crystal, symmetry, system, theory, remark, result
MgYRh, "P-62m, #189", -, PET-OMAD-S (machine-learned potential), -, incompressibility 83 GPa
In3Ga4AsSb6, "Cm, #8", "neutral Ga monovacancy (V(Ga)) (site 3 of 4), 42-atom cell", CAM-B3LYP, doubtful, total spin moment per cell 0.500 Bohr magnetons; maximum atom-resolved spin moment 0.072 Bohr magnetons
PoGa2Se4, "I4/m, #87", "(101) surface, 9.7 Å film", HSE06, -, electron affinity χ 4.04 eV
Y2Pt2Sn, "P4/mbm, #127", "Ni atom occupying a Pt lattice site (Ni(Pt)), 1 in 12", PET-OMat-S (machine-learned potential), -, substitution energy 1.35 eV
KNa4I5, "I4/mmm, #139", "(110) surface, 9.8 Å film", HSE06, -, theoretical minimum direct band gap 4.702 eV
AuCu6Sn5, "P-6m2, #187", "Pd atom occupying a Cu lattice site (Pd(Cu)) (site 1 of 3), 1 in 18", optB88-vdW, doubtful: it includes the strain energy of another functional's geometry, substitution energy -1.02 eV
Y2Pd6B, R-3m, "(0001) surface, 18.5 Å film", HSE06, doubtful: it includes the strain energy of another functional's geometry, specific surface energy 1.32 J m⁻²
Ti4NbGa3, "I4/mmm, #139", "(100) surface, 10.9 Å film", HSE06, -, work function φ 4.58 eV
MgLa2P2, -, "(100)-oriented slab, about 12 Å thick (on the ordered crystal's own axes), with Y for the outermost La", HSE12s, -, N(E) within ~0.2 eV of E_F 0.450 states/eV per atom
PtNi2Cu3, "Cm, #8", "(010) surface, 6.5 Å film", HSE03, doubtful, work function φ 4.32 eV
Nb7Au, "P4/mmm, #123", "Ta atom occupying a Nb lattice site (Ta(Nb)) (site 3 of 3), 1 in 28", GGA-PBEsol, -, N(E) within ~0.4 eV of E_F 0.874 states/eV per atom
Cu2Bi2HfO4SeS, "Cmcm, #63", -, GGA-PBEsol, -, formation energy -1.45 eV atom⁻¹